Simulation summary

Task: estimate the r2SCAN with HSE06 band edges result for an iodine-for-sulfur substitution in cubic Zn4SeS3 (space group P-43m) (chemically ordered alloy) (remark: this method missed its lab check).
Answer: highest stable charge 1 e and lowest stable charge 0.00 e

Task: estimate the LAK on r2SCAN geometries result for an O atom (bonded to 1 In and 2 Ga at 1.83 to 2.06 Å) in a-In-Ga-O (cation ratio In:Ga = 1:2) (sample 8, generated by quenching, no defect introduced) (remark: such values missed their lab check; a learned potential made the glass).
Answer: quadrupole coupling C_Q of ¹⁷O 5.03 MHz

Q: What does a mean-field microkinetic model on RPBE//rev-vdW-DF2 (worse than guessing on published processes) give for thermal ALD of Ni2Al3 on Al-terminated Ni2Al3(10-11) from Ni(CH2CHCH2)Cp, then Al(CH3CH(CH2)CH3)3 (doses: 10 Pa for 2 s then 100 Pa for 10 s, with 5 s purges) (remark: this model missed its lab check; growth from the precursor alone may be false; the model has no sink for the precursor's carbon, so any that stays limits growth; no growth of Ni2Al3, with solid C favoured; that may be false, as this functional puts deposition too far uphill; not yet steady)?
A: The net Al growth per cycle (400 °C) is -0.011 atoms/nm² and the net Ni growth per cycle (400 °C) is 0.00 atoms/nm².

Q: What does r2SCAN on HSE06 geometries give for an aluminum-for-silicon substitution paired with an interstitial sodium atom in α-quartz silica (charge -1, spin 1/2, about C1 symmetry, nucleus: O with 2 Si at 1.59 to 1.73 Å and 1 Na at 2.43 Å, 1.73 Å from the atom with the most spin) (remark: this charge is never the stable one; in a test radical the isotropic part was over 25% off the all-electron value)?
A: The isotropic ¹⁷O hyperfine coupling a is -28.2 MHz and the axial ¹⁷O hyperfine coupling b (A∥ = a + 2b) is -2.52 MHz.

Q: What does PBEsol on rescaled r2SCAN geometries give for the Mn_Mo + N_i defect complex in cubic molybdenum (Mo) (space group Im-3m) (108-site supercell, pair separation 2.16 Å, 4 common host neighbors, N coordinated by 5 Mo) (remark: not checked against measurements; the functionals find different magnetic states; the interaction reaches far, so further shells and periodic images may matter)?
A: The binding energy (positive if they attract) is 0.097 eV.

Task: estimate the rev-vdW-DF2 result for Al(acac)(CH3)* → Al(acac)* + CH3* on the Rh(100) surface (acac: acetylacetonate).
Answer: Al-C distance in the transition state (breaking bond) 2.77 Å, magnitude of the transition state's imaginary frequency (rigid slab) 129 cm-1, net Bader charge on the adsorbate in the transition state 0.55 e and zero-point correction to the forward barrier -0.08 eV

Q: What does ωB97M-V//ωB97X-D3(BJ) give for the gas-phase dissociation SbH(tBu)2⁺ → SbH(tBu)⁺ (rearranged) + tBu (remark: not checked against measurements)?
A: The dissociation energy at 0 K is 2.02 eV.

Task: estimate the HSE06 result for a Si vacancy with 3 added H atoms near the HfO2/Si(001) interface (in the silicon, 3.1 Å away from interface 1 with HfO2, top (001) face) (remark: one site in one model; includes a wider rearrangement of the stack; its rebonding leaves an atom further out short of a bond; not checked against measurements).
Answer: passivation reaction energy (negative if exothermic) exchanging atoms with H2 molecules (Fermi level at mid-gap of Si) -1.31 eV

Task: estimate the HSE06 result for a niobium-for-titanium substitution in rhombohedral barium titanate (space group R3m) (remark: this method missed its lab check on levels).
Answer: emission width at 300 K (hole capture at charge 0) 0.67 eV

Task: estimate the r2SCAN+rVV10 result for the band of the skeletal bend at Hf bonded to six O (mixed with the In-O stretch of O bonded to two Hf and In; symmetric Hf-O stretch of O bonded to two Hf and In; one mode per cell) at the reacting site after the step O-H* + InMe3 → O-InMe2* + CH4 on hydroxylated monoclinic HfO2(-111), with 2.3 terminal OH and 2.3 bridging OH per nm² (1.3 nm² cell) (remark: noisy force constants; the product may have lower forms).
Answer: share of the named motion in the band 21 %

Task: estimate the rev-vdW-DF2 result for adsorbed N(CH3)3 on Al/Ru-terminated RuAl(110).
Answer: shortest bond from adsorbate N to surface Ru 2.36 Å and longest C-N bond length within the adsorbate 1.49 Å

Task: estimate the r2SCAN ΔSCF on r2SCAN+rVV10 geometries result for an N atom (bonded to 2 C and Hf, and to Al of the surface; one of 2 alike) of intact adsorbed Hf(NMe2)4 on partially F-terminated AlN(0001) (three F to every four top Al atoms) (areal coverage of 1.00 per square nanometer) (remark: its lab check passed, but had no case like this; the slab has an unscreened polarization field; partly dissociated, with a bond stretched by over 18%; the slab's own field lowers the top's lines by roughly 0.55 eV against the substrate's; a bond of the surface opens).
Answer: core-level N 1s binding energy (from the vacuum level of the adsorbate-free surface, calibrated to one measured line) 404.60 eV, core-level N 1s binding-energy shift (relative to the substrate's own line) 1.27 eV and initial-state part of the N 1s shift (relative to the substrate's own line) 0.96 eV